Relaxed structures from a DFT study of Ag at the Σ13 (431)[-111] symmetric tilt grain boundary in fcc Cu

They can include metastable forms and reference structures, such as a clean host or a free molecule. Learned potentials proposed many of the starting structures, and made any amorphous part.

A bicrystal and its third vector (AgCu203), relaxed in r2SCAN:
204
Lattice="8.2576 5.2632 -0.0029 -2.0644 10.5264 -0.0026 -0.0042 -0.0068 24.457" pbc="T T T"
Cu -0.002 1.453 0.002
Cu 4.106 2.831 0.003
Cu 1.802 4.194 0.005
Cu 4.057 5.26 -0.002
Cu 2.063 6.716 0.003
Cu -0.023 8.094 0.007
Cu 6.17 8.094 0.004
Cu 3.866 9.456 0.007
Cu -0.073 10.524 -0.005
Cu 6.121 10.523 -0.003
Cu 4.126 11.978 -0.003
Cu 5.931 14.72 0.009
Cu 0.021 5.76 1.171
Cu 6.214 5.76 1.168
Cu 2.084 11.022 1.165
Cu 2.094 2.024 1.323
Cu 4.159 7.285 1.324
Cu 6.222 12.548 1.323
Cu -0.041 3.343 1.6
Cu 2.023 8.605 1.602
Cu 4.086 13.869 1.594
Cu 4.133 4.698 2.216
Cu 0.005 9.961 2.218
Cu 6.198 9.96 2.215
Cu 0.054 0.897 2.398
Cu 2.118 6.16 2.4
Cu 4.182 11.421 2.393
Cu 0.014 7.595 2.761
Cu 6.208 7.594 2.758
Cu 2.079 12.858 2.754
Cu 2.033 3.752 3.076
Cu 4.098 9.014 3.076
Cu 6.161 14.279 3.072
Cu 0.018 5.144 3.521
Cu 6.211 5.145 3.517
Cu 2.083 10.407 3.52
Cu 2.085 1.333 3.81
Cu 4.149 6.596 3.812
Cu 6.213 11.859 3.809
Cu 0.001 2.727 4.146
Cu 2.066 7.989 4.148
Cu 4.129 13.252 4.138
Cu 4.115 4.131 4.57
Cu -0.012 9.396 4.572
Cu 6.181 9.395 4.57
Cu 0.012 0.303 4.871
Cu 2.076 5.564 4.873
Cu 4.141 10.827 4.866
Cu 0.01 6.982 5.222
Cu 6.204 6.982 5.22
Cu 2.074 12.244 5.216
Cu 2.052 3.132 5.577
Cu 4.118 8.395 5.578
Cu 6.182 13.66 5.571
Cu -0.005 4.539 5.945
Cu 6.188 4.54 5.936
Cu 2.062 9.804 5.944
Cu 4.129 5.974 6.271
Cu 0.002 11.241 6.268
Cu 6.193 11.239 6.269
Cu 0.007 2.122 6.639
Cu 2.07 7.382 6.637
Cu 4.133 12.646 6.626
Cu 4.109 3.531 6.992
Cu -0.012 8.8 6.99
Cu 6.179 8.799 6.993
Cu 2.047 4.95 7.344
Cu 4.115 10.217 7.344
Cu 6.18 15.482 7.337
Cu 0.008 6.383 7.646
Cu 6.203 6.384 7.641
Cu 2.073 11.648 7.643
Cu 2.056 2.524 8.072
Cu 4.125 7.788 8.064
Cu 6.186 13.056 8.051
Cu -0.026 3.92 8.408
Cu 2.047 9.183 8.401
Cu 4.099 14.451 8.38
Cu 4.105 5.368 8.695
Cu -0.021 10.635 8.695
Cu 6.171 10.638 8.699
Cu 0.03 1.502 9.146
Cu 2.094 6.763 9.139
Cu 4.151 12.037 9.131
Cu -0.011 8.188 9.44
Cu 6.177 8.181 9.449
Cu 4.1 2.92 9.461
Cu 2.001 4.347 9.816
Cu 4.077 9.614 9.819
Cu 6.125 14.883 9.8
Cu 0 5.819 10.007
Cu 6.182 5.819 9.999
Cu 2.055 11.071 10
Cu 2.101 1.903 10.64
Cu 4.161 7.175 10.596
Cu 6.257 12.462 10.569
Cu 4.075 13.833 10.847
Cu -0.034 3.23 10.903
Cu 2.012 8.504 10.889
Cu 6.189 9.998 11.047
Cu 4.074 4.774 11.054
Cu -0.085 10.006 11.051
Cu 0.23 1.058 12.215
Cu 2.037 3.823 12.228
Cu 0.058 5.27 12.234
Cu 6.216 5.287 12.231
Cu 2.317 6.352 12.218
Cu -0.001 7.697 12.226
Cu 6.203 7.7 12.222
Cu 4.08 9.002 12.228
Cu 1.979 10.523 12.233
Ag 4.342 11.595 12.22
Cu 2.037 12.997 12.222
Cu 6.14 14.32 12.228
Cu 4.069 4.77 13.402
Cu -0.09 10.002 13.411
Cu 6.185 9.993 13.409
Cu -0.038 3.222 13.555
Cu 2.008 8.497 13.569
Cu 4.072 13.829 13.602
Cu 2.096 1.897 13.81
Cu 4.156 7.17 13.854
Cu 6.253 12.457 13.884
Cu -0.007 5.813 14.459
Cu 6.174 5.813 14.462
Cu 2.048 11.065 14.454
Cu 1.994 4.341 14.639
Cu 4.072 9.609 14.636
Cu 6.119 14.877 14.657
Cu 4.095 2.915 14.993
Cu -0.015 8.183 15.02
Cu 6.172 8.175 15.005
Cu 0.025 1.497 15.316
Cu 2.089 6.757 15.321
Cu 4.146 12.032 15.318
Cu 4.098 5.362 15.761
Cu -0.027 10.63 15.756
Cu 6.164 10.633 15.757
Cu -0.032 3.914 16.054
Cu 2.041 9.177 16.061
Cu 4.093 14.444 16.071
Cu 2.051 2.518 16.383
Cu 4.12 7.782 16.391
Cu 6.181 13.05 16.404
Cu 0.002 6.378 16.817
Cu 6.197 6.379 16.816
Cu 2.068 11.642 16.809
Cu 2.041 4.944 17.112
Cu 4.109 10.211 17.112
Cu 6.174 15.476 17.119
Cu 4.104 3.525 17.464
Cu -0.018 8.794 17.471
Cu 6.173 8.794 17.462
Cu 0.001 2.117 17.823
Cu 2.065 7.377 17.824
Cu 4.128 12.64 17.825
Cu 4.123 5.969 18.185
Cu -0.003 11.236 18.182
Cu 6.188 11.234 18.186
Cu -0.011 4.534 18.516
Cu 6.182 4.534 18.52
Cu 2.056 9.798 18.517
Cu 2.046 3.126 18.879
Cu 4.112 8.389 18.878
Cu 6.176 13.655 18.885
Cu 0.005 6.976 19.24
Cu 6.198 6.976 19.237
Cu 2.07 12.238 19.235
Cu 0.007 0.297 19.591
Cu 2.07 5.558 19.589
Cu 4.136 10.821 19.585
Cu 4.109 4.124 19.885
Cu -0.017 9.39 19.889
Cu 6.175 9.388 19.884
Cu -0.005 2.722 20.316
Cu 2.06 7.983 20.316
Cu 4.124 13.247 20.314
Cu 2.079 1.328 20.645
Cu 4.143 6.59 20.644
Cu 6.207 11.854 20.646
Cu 0.013 5.138 20.94
Cu 6.207 5.138 20.939
Cu 2.078 10.4 20.941
Cu 2.026 3.745 21.383
Cu 4.091 9.007 21.382
Cu 6.155 14.273 21.386
Cu 0.008 7.589 21.703
Cu 6.202 7.588 21.7
Cu 2.072 12.851 21.698
Cu 0.049 0.892 22.062
Cu 2.113 6.154 22.062
Cu 4.177 11.416 22.057
Cu 4.129 4.692 22.237
Cu 0.001 9.956 22.24
Cu 6.194 9.955 22.236
Cu -0.049 3.335 22.866
Cu 2.016 8.598 22.866
Cu 4.08 13.861 22.863
Cu 2.087 2.015 23.135
Cu 4.152 7.278 23.135
Cu 6.216 12.541 23.136
Cu 0.015 5.752 23.29
Cu 6.209 5.752 23.288
Cu 2.079 11.014 23.285

A bicrystal and its third vector (AgCu67), relaxed in r2SCAN:
68
Lattice="6.1932 0 -0.0006 2.0644 5.2632 -0.0008 -0.0023 -0.0029 24.5313" pbc="T T T"
Cu 6.184 1.469 0
Cu 4.103 2.849 0.006
Cu 1.796 4.207 0.012
Cu 4.142 0.507 1.168
Cu 2.092 2.035 1.325
Cu 6.151 3.352 1.601
Cu 4.13 4.702 2.212
Cu 6.245 0.899 2.393
Cu 4.144 2.337 2.759
Cu 2.034 3.757 3.078
Cu 6.212 5.148 3.517
Cu 2.086 1.335 3.81
Cu 6.197 2.728 4.142
Cu 4.121 4.135 4.57
Cu 6.21 0.304 4.869
Cu 4.142 1.72 5.221
Cu 2.058 3.134 5.575
Cu 6.196 4.543 5.938
Cu 2.071 0.713 6.273
Cu 6.204 2.121 6.632
Cu 4.12 3.536 6.99
Cu 2.059 4.955 7.344
Cu 4.145 1.118 7.649
Cu 2.065 2.525 8.057
Cu 6.178 3.925 8.387
Cu 2.052 0.105 8.709
Cu 6.23 1.507 9.139
Cu 4.122 2.916 9.441
Cu 2.01 4.343 9.812
Cu 4.137 0.544 10.02
Cu 2.133 1.92 10.582
Cu 6.14 3.302 10.859
Cu 4.06 4.724 11.066
Cu 4.033 0.019 12.265
Ag 6.403 1.088 12.269
Cu 4.091 2.473 12.269
Cu 1.972 3.741 12.266
Cu 4.062 4.726 13.466
Cu 6.141 3.305 13.673
Cu 2.134 1.922 13.952
Cu 4.139 0.548 14.509
Cu 2.011 4.346 14.719
Cu 4.122 2.919 15.091
Cu 6.231 1.51 15.394
Cu 2.053 0.108 15.823
Cu 6.179 3.929 16.144
Cu 2.066 2.528 16.475
Cu 4.146 1.121 16.881
Cu 2.061 4.958 17.188
Cu 4.122 3.539 17.541
Cu 6.205 2.125 17.9
Cu 2.073 0.716 18.258
Cu 6.198 4.546 18.593
Cu 2.059 3.137 18.957
Cu 4.144 1.722 19.311
Cu 6.212 0.307 19.663
Cu 4.122 4.137 19.96
Cu 6.198 2.731 20.391
Cu 2.087 1.338 20.721
Cu 6.215 5.151 21.014
Cu 2.035 3.759 21.455
Cu 4.144 2.339 21.774
Cu 6.247 0.902 22.138
Cu 4.135 4.705 22.313
Cu 6.151 3.353 22.937
Cu 2.091 2.037 23.21
Cu 4.143 0.508 23.363
Cu 1.978 0.012 24.528
